First-principles data

Formula & Theory & Remark & Electronic dielectric constant & Static dielectric constant \\
\hline
a-TiGeTaO$_x$ (Ti:Ge:Ta = 38:33:29) & r²SCAN+rVV10 & a learned potential made the glass & 3.89 & 14.6 \\
a-YHfZrO$_x$ (Y:Hf:Zr = 39:31:30) & r²SCAN+rVV10 & a learned potential made the glass & 4.33 & 24.1 \\
amorphous Ti29Te71 oxide & r²SCAN+rVV10 & a learned potential made the glass & 4.83 & 24.7 \\
amorphous B48N39C8H5 at 3.013 g/cm³ & r²SCAN+rVV10 & a learned potential made the glass; the glass is under strong stress & 5.77 & 10.5 \\
a-Ge–Si–S (50 at.% Ge, 11 at.% Si and 39 at.% S) & r²SCAN+rVV10 & a learned potential made the glass & 11.6 & 15.4 \\
a-AlSiZrO$_x$ (Al:Si:Zr = 73:16:11) & r²SCAN+rVV10 & a learned potential made the glass & 2.89 & 8.65 \\
a-As–Te–Se (26 at.% As, 33 at.% Te and 41 at.% Se) & r²SCAN+rVV10 & a learned potential made the glass & 11.9 & 22.9 \\
a-Si-B-O-N (cation ratio Si:B = 65:35, N/(N+O) = 0.65) & r²SCAN+rVV10 & a learned potential made the glass & 3.28 & 6.07 \\
amorphous Si41B34Na25 oxide & r²SCAN+rVV10 & a learned potential made the glass & 2.22 & 5.51 \\
a-As–Te–Se (29 at.% As, 18 at.% Te and 53 at.% Se) & r²SCAN+rVV10 & a learned potential made the glass & 9.86 & 16.0 \\
a-InSiGeO$_x$ (In:Si:Ge = 72:22:6) & r²SCAN+rVV10 & a learned potential made the glass & 3.79 & 12.4 \\
a-In-W-O (cation ratio In:W = 83:17) & r²SCAN+rVV10 & a learned potential made the glass & 4.46 & 18.6 \\